Calculated properties

TiPtCu in P4/nmm was studied in PBEsol, where its atomic volume equals 14 Å^3/atom.